Computed values

Calculations on a single interstitial Zn atom in a-Y₂O₃ (charge +2, mean over cells) with r²SCAN (remark: not checked against measurements; a learned potential made the glass; a lower path may be missing; the glass settles at the lowest site, which raises the barrier) yield a barrier to migrate 10 Å from its lowest site of 3.36 eV.

With r2SCAN+rVV10 on r2SCAN geometries, we obtain for a single interstitial Ru atom in a-TeO₂ (charge 0, mean over cells) (remark: not checked against measurements; a learned potential made the glass; a lower path may be missing) a barrier to migrate 10 Å from its lowest site of 2.90 eV.

Calculations on an extra Ni atom in amorphous SrTiO3 (charge 0, mean over cells) with DD-PBE0 on r2SCAN geometries (remark: not checked against measurements; a learned potential made the glass; an electronic state is unsure) yield a barrier to migrate 10 Å from its lowest site of 1.79 eV.

Calculations on Rh_i in a-SiCN:H ([H] = 21 at.%) (charge 0, mean over cells) with DD-PBE0 on r2SCAN geometries (remark: not checked against measurements; the glass is a bond-switching model; the guest binds to a flaw of the glass in some cells; a saddle is unconfirmed) yield a barrier to migrate 10 Å from its lowest site of 2.71 eV.

With HSE06 on r2SCAN geometries, we obtain for a single interstitial Ta atom in a-SiO₂ (charge 0, mean over cells) (remark: not checked against measurements; a learned potential made the glass; a lower path may be missing) a barrier to migrate 10 Å from its lowest site of 3.79 eV.

With PBEsol on r2SCAN geometries, we obtain for a single interstitial W atom in a-SiO₂ (charge 0, mean over cells) (remark: not checked against measurements; a learned potential made the glass; an electronic state is unsure; a lower path may be missing) a barrier to migrate 10 Å from its lowest site of 2.92 eV.

With DD-PBE0 on r2SCAN geometries, we obtain for a single interstitial Ir atom in a-SnO₂ (charge -1, mean over cells) (remark: not checked against measurements; a learned potential made the glass; charge or spin leaves the guest in some cells; an electronic state is unsure; a saddle is unconfirmed; a lower path may be missing) a barrier to migrate 10 Å from its lowest site of 3.91 eV.

With DD-PBE0 on r2SCAN geometries, we obtain for an extra Mo atom in amorphous CaMgSi2O6 (charge 0, mean over cells) (remark: not checked against measurements; a learned potential made the glass) a barrier to migrate 10 Å from its lowest site of 4.09 eV.